| formula | system | method | remark | 298 K enthalpy referenced to the isolated reactants [kJ mol⁻¹] |
|---|---|---|---|---|
| reactant complex of the gas-phase abstraction Co(Me-amd)2 + CH3 → Co(CH3NC(CH2)NCH3)(Me-amd) + CH4 | quintet; Me-amd: N,N'-dimethylacetamidinate | r²SCAN-D4//ωB97X-D3(BJ) | not checked against measurements | -7.5 |
| intermediate in the gas-phase formation of WBr4Cl and AlBrCl2 from WBr5 and AlCl3 via ligand exchange | doublet, before the old bond breaks but after the new one forms | PW6B95-D3(BJ)//ωB97X-D3(BJ) | not checked against measurements; strong spin-orbit coupling is left out | -109.7 |
| pre-reaction complex of the gas-phase insertion SiHCl3 + GeH2 → GeH2ClSiHCl2 | singlet spin state | PW6B95-D3(BJ)//ωB97X-D3(BJ) | not checked against measurements | -31.4 |
| post-reactive complex in the gas-phase abstraction reaction of F atoms with Si(OCH3)4 to give Si(OCH2)(OCH3)3 and HF | spin multiplicity 2 | r²SCAN-D4//ωB97X-D3(BJ) | not checked against measurements | -207.3 |
| reactant complex of the gas-phase reaction Ru(C2H5)Cp(CO)2 + Si(NH2)(OSiH3)3 → Ru(NH2)Cp(CO)2 + Si(OSiH3)3(CH2CH3) | singlet; second reactant: a molecular model of an amino group on oxide; surface modeled: silicon oxynitride | PBE0-D3(BJ)//ωB97X-D3(BJ) | not checked against measurements | -25.2 |
| the reactant complex of the gas-phase ligand exchange Ni(Me-amd)2 + AlH3 → NiH(Me-amd) + AlH2(Me-amd) | singlet; Me-amd: N,N'-dimethylacetamidinate | ωB97M-V//ωB97X-D3(BJ) | not checked against measurements; spin-contaminated | -142.0 |
| product adduct in the gas-phase ligand-exchange reaction of BH(CH3)2 with AlH3 to give BH2CH3 and AlH2(CH3) | singlet spin state | r²SCAN-D4//ωB97X-D3(BJ) | not checked against measurements | -144.8 |
| reactant complex of the gas-phase oxidative addition RhCp + PH3 → RhH(PH2)Cp | spin triplet | ωB97M-V//ωB97X-D3(BJ) | not checked against measurements | -139.4 |
| pre-reaction complex for the gas-phase abstraction reaction W(CH3)6 + O → W(CH2)(CH3)5 + OH | spin triplet | PW6B95-D3(BJ)//ωB97X-D3(BJ) | not checked against measurements | -6.0 |
| pre-reaction complex of the gas-phase protolysis IrCl(CO)3 + HN(CH3)2 → Ir(N(CH3)2)(CO)3 + HCl | singlet spin state | PW6B95-D3(BJ)//ωB97X-D3(BJ) | not checked against measurements | -26.7 |
| the reactant complex of the gas-phase protolysis MoCl5 + CH3C(O)OH → Mo(CH3C(O)O)Cl4 + HCl | doublet | r²SCAN-D4//ωB97X-D3(BJ) | not checked against measurements | -84.5 |
| the reactant complex of the gas-phase abstraction Ru(cymene)(chd) + CH3 → Ru(cyclo[CH2CHCHCHCHCH])(cymene) + CH4 | doublet; chd: 1,3-cyclohexadiene, cymene: p-cymene | PBE0-D3(BJ)//ωB97X-D3(BJ) | not checked against measurements | -5.6 |
| gas-phase adduct of AlH(CH3)Cl with HCl preceding protonolysis to AlHCl2 and CH4 | singlet spin state | ωB97M-V//ωB97X-D3(BJ) | not checked against measurements | -28.1 |
| pre-reaction complex of the gas-phase ligand exchange SnCl2 + Ga(CH3)3 → Sn(CH3)Cl + Ga(CH3)2Cl | singlet spin state | ωB97M-V//ωB97X-D3(BJ) | not checked against measurements | -12.8 |
| product adduct in the gas-phase ligand-exchange reaction of NbHF4 with AlH3 to give NbH2F3 and AlH2F | singlet spin state | r²SCAN-D4//ωB97X-D3(BJ) | not checked against measurements | -159.8 |
| product complex of the gas-phase ligand exchange Ti(N(CH3)2)4 + Al(CH3)2Cl → Ti(N(CH3)2)3Cl + Al(N(CH3)2)(CH3)2 | singlet spin state | PBE0-D3(BJ)//ωB97X-D3(BJ) | not checked against measurements | -151.5 |
| pre-reaction complex of the gas-phase ligand exchange ScHBr2 + SiH4 → ScH2Br + SiH3Br | singlet spin state | r²SCAN-D4//ωB97X-D3(BJ) | not checked against measurements | -39.6 |
| the product complex of the gas-phase abstraction Ru(C2H5)Cp(CO)2 + F → Ru(CH3CH)Cp(CO)2 + HF | doublet | PBE0-D3(BJ)//ωB97X-D3(BJ) | not checked against measurements | -201.3 |
| reactant complex of the gas-phase protolysis WH2Cp2 + H2O2 → WH(OOH)Cp2 + H2 | singlet spin state | r²SCAN-D4//ωB97X-D3(BJ) | not checked against measurements | -35.0 |
| intermediate in the gas-phase formation of WO(CH3)Cl3 and Ga(CH3)2Cl from WOCl4 and Ga(CH3)3 via ligand exchange | singlet state, old and new bonds both present | ωB97M-V//ωB97X-D3(BJ) | not checked against measurements | -14.4 |
| intermediate in the gas-phase formation of Hf(CH3)I3 and Ga(CH3)2I from HfI4 and Ga(CH3)3 via ligand exchange | singlet state, off-pathway, with both old and new bonds present | ωB97M-V//ωB97X-D3(BJ) | not checked against measurements | -40.0 |
| gas-phase reactant complex of NiCl2 + CH3C(O)OH -> Ni(CH3C(O)O)Cl + HCl (protolysis) | spin triplet | PBE0-D3(BJ)//ωB97X-D3(BJ) | not checked against measurements | -110.5 |
| product complex of the gas-phase ligand exchange MoCp2Cl2 + Al(CH3)3 → Mo(CH3)Cp2Cl + Al(CH3)2Cl | singlet spin state | PW6B95-D3(BJ)//ωB97X-D3(BJ) | not checked against measurements; spin-contaminated | -165.2 |
| reactant complex of the gas-phase protolysis Ta((CH3)3CN)(N(CH3)2)3 + HCOOH → Ta((CH3)3CN)(N(CH3)2)2(HCOO) + HN(CH3)2 | singlet spin state | ωB97M-V//ωB97X-D3(BJ) | not checked against measurements | -42.8 |
| intermediate of the gas-phase ligand exchange W((CH3)3CN)2(N(CH3)2)2 + AlH3 → WH((CH3)3CN)2(N(CH3)2) + AlH2(N(CH3)2) | singlet state, old and new bonds both present | PW6B95-D3(BJ)//ωB97X-D3(BJ) | not checked against measurements | -139.3 |
| the reactant complex of the gas-phase ligand exchange MoH2(EtCp)2 + Al(CH3)3 → MoH(EtCp)2(CH3) + AlH(CH3)2 | singlet | ωB97M-V//ωB97X-D3(BJ) | not checked against measurements | -70.1 |
| intermediate in the insertion reaction MoOCl3 + SiF2 → MoO(SiClF2)Cl2 in the gas phase | doublet, before the old bond breaks but after the new one forms | ωB97M-V//ωB97X-D3(BJ) | not checked against measurements | -103.1 |
| intermediate of the gas-phase ligand exchange Ti(CH3)CpCl2 + Al(CH3)3 → Ti(CH3)2CpCl + Al(CH3)2Cl | singlet state, old and new bonds both present | PW6B95-D3(BJ)//ωB97X-D3(BJ) | not checked against measurements | -29.7 |
| reactant complex of the gas-phase abstraction Al(CH3CH(CH3)O)(CH3)2 + Br → Al(CH3C(CH3)O)(CH3)2 + HBr | spin multiplicity 2 | ωB97M-V//ωB97X-D3(BJ) | not checked against measurements | -114.9 |
| product complex of the gas-phase ligand exchange Ti(N(CH3)2)2Cl2 + Si2H6 → TiH(N(CH3)2)Cl2 + CH3N(CH3)SiH2SiH3 | singlet spin state | PBE0-D3(BJ)//ωB97X-D3(BJ) | not checked against measurements | 27.2 |
| the reactant complex of the gas-phase protolysis MoH2Cp2 + CH3CH2OH → MoH(CH3CH2O)Cp2 + H2 | singlet | ωB97M-V//ωB97X-D3(BJ) | not checked against measurements | -30.7 |
| the product complex of the gas-phase ligand exchange Mo(CH2CHCH2)Cp(CO)2 + SiH2Cl2 → MoHCp(CO)2 + SiHCl2CH2CHCH2 | singlet | PBE0-D3(BJ)//ωB97X-D3(BJ) | not checked against measurements | -46.0 |